Calculated properties

formula; space group; system; method; result
FeAl6; Cmcm, No. 63; -; r2SCAN; density of states within about 0.4 eV of the Fermi level 0.307 states/eV per atom
Mg3HfZr12; P4/mmm, No. 123; neutral Mg-on-Zr antisite defect (site 5 of 5), 32-site supercell; r2SCAN; density of states within about 0.4 eV of the Fermi level 1.078 states/eV per atom
Ag2SnGeTe4; Fmm2; neutral H interstitial, 32-atom cell; r2SCAN+SOC; density of states within about 0.4 eV of the Fermi level 0.200 states/eV per atom
Zr5NiSb3; P63/mcm, No. 193; Au substitutional on Ni, 1-in-4 replacement; AM05; density of states within about 0.4 eV of the Fermi level 0.663 states/eV per atom
CaInN; P4/nmm, No. 129; neutral N vacancy, 24-site supercell; r2SCAN+D3(BJ); density of states within about 0.4 eV of the Fermi level 0.117 states/eV per atom
gamma-Nb4N3; I4/mmm, No. 139; Pb substitutional on Nb (5-fold site), with 12.5% lead; HSE06; density of states within about 0.4 eV of the Fermi level 0.322 states/eV per atom
AgMnTiS4; Imma, No. 74; Cu substitutional on Ag, 1-in-4 replacement; HSE06; "density of states within about 0.4 eV of the Fermi level 0.197 states/eV per atom; net spin moment of the cell 0.008 μB; largest spin moment on one atom 3.818 μB"
SrMg6Ge2; P4/mmm; As substituting for Ge, 1 in 8; r2SCAN; density of states within about 0.4 eV of the Fermi level 0.310 states/eV per atom